* Y₃Cu₃Sb₄ (space group I4̄3d): DFT-r2SCAN density 7.14 g/cm3, energy above the convex hull of competing phases 9 meV atom⁻¹, crystal binding energy relative to isolated atoms 4.25 eV atom⁻¹
* Ti₃Au₄Sn₄ (space group I4̄2m): DFT-r2SCAN density 9.42 g/cm3, energy above the convex hull of competing phases -12 meV atom⁻¹, crystal binding energy relative to isolated atoms 4.02 eV atom⁻¹
* double perovskite Ca₂FeTaO₆: r2SCAN+U density 5.86 g/cm3, energy above the convex hull of competing phases -22 meV atom⁻¹
* Co₂ZnGa₄Si (space group P2): r2SCAN+rVV10 density 6.98 g/cm3, crystal binding energy relative to isolated atoms 3.74 eV atom⁻¹, density of states at the Fermi energy 0.139 per eV per atom
* Mn₁₁GaGe₁₁BO₃₆ (space group P1): DFT-HSE06 density 4.92 g/cm3, energy above the convex hull of competing phases 25 meV atom⁻¹
* Ti₄Ge₃ (space group I4̄3d): DFT-PBEsol density 6.12 g/cm3, energy above the convex hull of competing phases 77 meV atom⁻¹, density of states at the Fermi energy 0.91 per eV per atom
* Sr₃AlN₃ (space group P2₁/c): r2SCAN+rVV10 density 4.67 g/cm3, energy above the convex hull of competing phases 4 meV atom⁻¹, crystal binding energy relative to isolated atoms 4.50 eV atom⁻¹
* Au₂TlP₂ (space group Cmcm): DFT-r2SCAN density 10.25 g/cm3, energy above the convex hull of competing phases 9 meV atom⁻¹, crystal binding energy relative to isolated atoms 3.33 eV atom⁻¹, density of states at the Fermi energy 0.26 per eV per atom